First-principles data

transition-state theory on optB88-vdW//r²SCAN+rVV10 gives the reaction HfCp(NMe2)3 → C11H22HfN3* + H* (by C-H scission; HfCp(NMe2)3 = (cyclopentadienyl)tris(dimethylamido)hafnium) at a full inhibitor layer of acetylacetone (enol) (bound by Hacac → C5H7O2* + ½ H2; 2.7 per nm²) on Cu(111) (clean surface) (1.48 nm² slab cell, gas phase at 10 Pa) (remark: not checked against measurements; a product has no bond to the surface, and might desorb; the inhibitors move aside, over an unknown barrier; with estimated vibrations) a log10(k_−1/s⁻¹) for the reverse step at 250 °C of 9.3.

transition-state theory on r²SCAN+rVV10 predicts that the reaction Hf(NMe2)4 → C8H23HfN4* + H* (by C-H scission; Hf(NMe2)4 = tetrakis(dimethylamido)hafnium) at a full inhibitor layer of 3-hexyne (bound by hexyne → C6H9* + ½ H2; 3.3 per nm²) on bare Mo(110) (1.54 nm² cell, gas at 10 Pa) (remark: not checked against measurements; a product has no bond to the surface, and might desorb; with estimated vibrations) has a log10(k_−1/s⁻¹) for the reverse step at 250 °C of -0.9.

transition-state theory on optB88-vdW//r²SCAN+rVV10 gives the reaction RuO4 → RuO3* + O* at a full inhibitor layer of methanethiol (bound by MeSH → CH3S* + ½ H2; 6.3 per nm²) on Ru(0001) (clean surface) (1.57 nm² slab cell, gas phase at 10 Pa) (remark: not checked against measurements; an unconfirmed saddle; other bonds change too; the inhibitors move aside, over an unknown barrier; with estimated vibrations) a log10(k_−1/s⁻¹) for the reverse step at 250 °C of 7.3 and a log10 of the reaction probability at 250 °C of 0.0.

transition-state theory on optB88-vdW//r²SCAN+rVV10 predicts that the reaction O-H* + Hf(NO3)4 → O-Hf(NO3)3* + HNO3 on hydroxylated monoclinic ZrO2(-111) with 4.5 bridging OH nm⁻² (1.33 nm² slab cell, gas phase at 10 Pa) (remark: r2SCAN+rVV10 missed its lab check on sticking probabilities; a higher saddle may lie on the way; a lower path may exist; the saddle may be that of another motion) has a log10(k_−1/s⁻¹) for the reverse step at 250 °C of 12.0 and a log10 of the reaction probability at 250 °C of 0.0.

transition-state theory on optB88-vdW//r²SCAN+rVV10 gives the reaction N-H* + HfCpCl3 → N-Hf(C5H5)Cl2* + HCl (HfCpCl3 = trichloro(cyclopentadienyl)hafnium) on AlN(0001), with NH2 on three in four of the top Al atoms and NH3 on the rest (1.00 nm² cell, gas at 10 Pa) (remark: r2SCAN+rVV10 missed its lab check on sticking probabilities; the adsorbed by-product has given its proton to another atom; the polar slab has an unscreened field) a log10(k_−1/s⁻¹) for the reverse step at 250 °C of 9.4.

transition-state theory on r²SCAN+rVV10 gives the reaction MoCp2H2 → C10H11Mo* + H* (by C-H scission; MoCp2H2 = bis(cyclopentadienyl)dihydridomolybdenum) on Pt(111) (clean surface) (1.07 nm² slab cell, gas phase at 10 Pa) (remark: this method missed its lab check on sticking probabilities; its electronic state is in doubt; with estimated vibrations) a log10(k_−1/s⁻¹) for the reverse step at 250 °C of 1.6 and a log10 of the reaction probability at 250 °C of 0.0.

transition-state theory on r²SCAN+rVV10 predicts that the reaction N-H* + Mo(NtBu)2(NMe2)2 → N-Mo(NtBu)2(NMe2)* + HNMe2 (Mo(NtBu)2(NMe2)2 = bis(tert-butylimido)bis(dimethylamido)molybdenum) at a full inhibitor layer of butanal (bound by butanal → C4H8O*; 0.9 per nm²) on NH2/NH-terminated amorphous Si3N4 (4.3 NH2/nm², 4.3 NH/nm²) (1.16 nm² slab cell, gas phase at 10 Pa) (remark: not checked against measurements; its edge-sharing tetrahedra may be unusually reactive; one patch of a glass that a learned potential made; the slab has a lower form; with estimated vibrations) has a log10(k_−1/s⁻¹) for the reverse step at 250 °C of 8.3 and a log10 of the reaction probability at 250 °C of -4.9.

transition-state theory on rev-vdW-DF2//r²SCAN+rVV10 predicts that the reaction [C4H9O3P]H* + HfCl4 → [C4H9O3P]HfCl3* + HCl at a full inhibitor layer of butylphosphonic acid (bound by BuPO3H2 + OH* → PC4H10O3* + H2O; 3.4 per nm²) on amorphous SiO2 with 4.1 OH per nm² (1.45 nm² cell, gas at 10 Pa) (remark: not checked against measurements; a chelated product may be lower; an unconfirmed saddle; one patch of a glass that a learned potential made; the slab has a lower form; with estimated vibrations) has a log10(k_−1/s⁻¹) for the reverse step at 250 °C of 12.0.